Simulation summary

* PbZr₃Ba₄O₁₂ (Im3̄m, no. 229): r²SCAN (remark: doubtful: two programs disagree under PBEsol) lowest optical phonon frequency at Γ (imaginary shown as negative) 51.64 cm-1
* VTiGe (I4/mmm, no. 139), +0.5% [100] uniaxial strain: r²SCAN lowest optical phonon frequency at Γ (imaginary shown as negative) 133.8 cm-1
* ZnCdNa₂P₂ (P6̄m2, no. 187): GGA-PBEsol lowest optical phonon frequency at Γ (imaginary shown as negative) -26.46 cm-1
* Pd₃Zr (Pm3̄m, no. 221): r²SCAN lowest optical phonon frequency at Γ (imaginary shown as negative) 134.6 cm-1
* Ti₂Ta (Cmmm, no. 65): PET-OMat-S (machine-learned potential) lowest optical phonon frequency at Γ (imaginary shown as negative) -94.35 cm-1
* FeTi₄ (I4/m, no. 87), (001) in-plane biaxial strain of +1.6%, no out-of-plane cell relaxation: GGA-PBEsol lowest optical phonon frequency at Γ (imaginary shown as negative) 86.95 cm-1
* Ca2Mg2AsS2Cl (Imm2), on the lattice of Ca2Mg2AsSe2Cl: r²SCAN lowest optical phonon frequency at Γ (imaginary shown as negative) -128.1 cm-1, ε_∞ (isotropic average) 5.221, mean long-wavelength refractive index 2.285
* Sr3Ag2Mg2P4 (P-3m1), +1% biaxial strain in the (10-10) plane: PET-OMAD-S (machine-learned potential) lowest optical phonon frequency at Γ (imaginary shown as negative) 54.11 cm-1
* Sc₂Sr₃O₅S (P4/mmm, no. 123): GGA-PBEsol lowest optical phonon frequency at Γ (imaginary shown as negative) 17.01 cm-1, ε_∞ (isotropic average) 4.654, mean long-wavelength refractive index 2.157, optical anisotropy Δn (n_e − n_o) -0.012
* WVN (Imma, no. 74): PET-MAD-S 1.6 (machine-learned potential) lowest optical phonon frequency at Γ (imaginary shown as negative) 128.2 cm-1
* Ga2Al2N3P (Cmm2), +1.5% biaxial strain in the (001) plane, other dimensions held: GGA-PBEsol lowest optical phonon frequency at Γ (imaginary shown as negative) 146.2 cm-1
* Ge₇Si₉ (P3m1, no. 156): GGA-PBEsol lowest optical phonon frequency at Γ (imaginary shown as negative) 39.40 cm-1, lattice thermal conductivity at 300 K, averaged over x, y and z 53.30 W/(m K), κ_L along the c axis at 300 K 33.50 W/(m K), mean phonon thermal conductivity κ_ph at 300 K, excluding phonon-isotope scattering 61.20 W/(m K)
* Cd2Zn3S3Se2 (R3m): HSE lowest optical phonon frequency at Γ (imaginary shown as negative) 30.79 cm-1
* Cu₂PdCa (R3m, no. 160): GGA-PBEsol lowest optical phonon frequency at Γ (imaginary shown as negative) 85.52 cm-1
* SnInSe₃ (P3̄1m, no. 162): rVV10 lowest optical phonon frequency at Γ (imaginary shown as negative) 35.27 cm-1
* Au₂RhLu (P4/mmm, no. 123): PET-OMat-S (machine-learned potential) lowest optical phonon frequency at Γ (imaginary shown as negative) 92.49 cm-1